W incorporated on the In sublattice (W_In) in InAs (defect charge +1, spin moment 2 μB, concentration 1·10²⁰ cm⁻³, neglecting scattering by free electrons and holes) was studied in PBEsol (partly with r2SCAN force constants) + T-matrix and Boltzmann transport (remark: the same calculation in r2SCAN missed its lab check on dopants that give free carriers; leaves out scattering by the defect's spin or reorientation; the host's gap nearly or wholly closes in this functional), where its κL (300 K, defect mass perturbation only) equals 16.6 W m-1 K-1. The Fe interstitial (Fe_i) in GaN (q = +3, S = 5/2, n_def = 1×10²⁰ cm⁻³, without phonon–carrier scattering, orientational average) was studied in PBEsol (partly with r2SCAN force constants) + T-matrix and Boltzmann transport (remark: the same calculation in r2SCAN missed its lab check on dopants that give free carriers; the defect's scattering is probably a little low; leaves out scattering by the defect's spin or reorientation), where its lattice thermal conductivity κL at 300 K for a boundary mean free path of 20 nm equals 13.2 W m-1 K-1, its lattice thermal conductivity κL at 300 K for a boundary mean free path of 100 nm equals 25.1 W m-1 K-1 and its lattice thermal conductivity κL at 300 K for a boundary mean free path of 1000 nm equals 47.1 W m-1 K-1. Within r2SCAN + T-matrix and Boltzmann transport, the Zn interstitial (Zn_i) in GaSb (neutral charge state) (remark: this method missed its lab check) is found to have a κL at 300 K with 1 × 10¹⁷ defects/cm³ of 36.1 W m-1 K-1, a phonon thermal conductivity at 300 K and a defect density of 1 × 10¹⁸ cm⁻³ of 34.9 W m-1 K-1, a lattice thermal conductivity κl (300 K, 1e19 defects/cm³) of 28.7 W m-1 K-1, a phonon thermal conductivity at 300 K and a defect density of 1 × 10²⁰ cm⁻³ of 16.5 W m-1 K-1 and a κph (T = 300 K, n_def = 1 × 10²¹ cm⁻³) of 7.04 W m-1 K-1. Within HSE06 (partly with r2SCAN force constants) + T-matrix and Boltzmann transport, H incorporated on the O sublattice (H_O) in α-Al2O3 (q = -2, S = 1/2, H displaced into an interstitial-vacancy-like configuration, defect density 1e20 cm⁻³, without electron-phonon scattering) (remark: the same calculation in r2SCAN missed its lab check on dopants that give free carriers; the defect's scattering is probably a little low; leaves out scattering by the defect's spin or reorientation) is found to have a κL (⊥ c, 300 K) of 24.5 W m-1 K-1 and a lattice contribution to the thermal conductivity in the c direction at 300 K of 24.6 W m-1 K-1. Within PBEsol (partly with r2SCAN force constants) + T-matrix and Boltzmann transport, Fe on In's site in ZnInGaO4 (R3m) (ordered model, neutral, 5 unpaired electrons, 1e20 defects/cm³) (remark: the same calculation in r2SCAN missed its lab check; leaves out scattering by the defect's spin or reorientation; the real, disordered material conducts heat much less well) is found to have a lattice contribution to the thermal conductivity in the c direction at 300 K of 16.1 W m-1 K-1. Within HSE06 (partly with r2SCAN force constants) + T-matrix and Boltzmann transport, interstitial Ar in C (Fd-3m) (neutral) (remark: the same calculation in r2SCAN missed its lab check; from a small supercell, whose images affect the defect strongly) is found to have a κL at 300 K with 1 × 10¹⁷ defects/cm³ of 2590 W m-1 K-1, a phonon thermal conductivity at 300 K and a defect density of 1 × 10¹⁸ cm⁻³ of 2430 W m-1 K-1, a lattice thermal conductivity κl (300 K, 1e19 defects/cm³) of 1660 W m-1 K-1 and a phonon thermal conductivity at 300 K and a defect density of 1 × 10²⁰ cm⁻³ of 671 W m-1 K-1. Within PBEsol (partly with r2SCAN force constants) + T-matrix and Boltzmann transport, the Cu interstitial (Cu_i) in AlSb (charge state +1, free-carrier scattering neglected) (remark: the same calculation in r2SCAN missed its lab check on dopants that give free carriers; the defect's scattering is probably a little low; rough, as an atom is too loosely held to be harmonic) is found to have a κL at 300 K with 1 × 10¹⁷ defects/cm³ of 40.7 W m-1 K-1, a phonon thermal conductivity at 300 K and a defect density of 1 × 10¹⁸ cm⁻³ of 40.3 W m-1 K-1, a lattice thermal conductivity κl (300 K, 1e19 defects/cm³) of 37.1 W m-1 K-1, a phonon thermal conductivity at 300 K and a defect density of 1 × 10²⁰ cm⁻³ of 24.2 W m-1 K-1 and a κph (T = 300 K, n_def = 1 × 10²¹ cm⁻³) of 10.2 W m-1 K-1. Within PBEsol (partly with r2SCAN force constants) + T-matrix and Boltzmann transport, C incorporated on the Te sublattice (C_Te) in ZnTe (q = -2, n_def = 1 × 10²⁰ cm⁻³, no scattering by free carriers) (remark: the same calculation in r2SCAN missed its lab check on dopants that give free carriers; the defect's scattering is probably a little low) is found to have a lattice thermal conductivity κL at 300 K including only the force-constant perturbation of the defect of 14.8 W m-1 K-1.